aqueous conversion of [Zr(C2H5O7P2)(OH)(H2O)4] (dodecahedral, singlet, ligand bound by 3 phosphoryl O, protonated at alcohol O and phosphoryl O) to [Zr(C2H5O7P2)(OH)(H2O)3] (pentagonal bipyramidal, singlet, ligand bound by 3 phosphoryl O, protonated at alcohol O and phosphoryl O), balanced by liquid water; ligand, in any protonation state: 1-hydroxyethane-1,1-diphosphonate by PBE0-D3(BJ)/SMD//B3LYP-D4 with no outer waters (remark: not checked against measurements) -> ΔG° at 25 °C -8.7 kJ/mol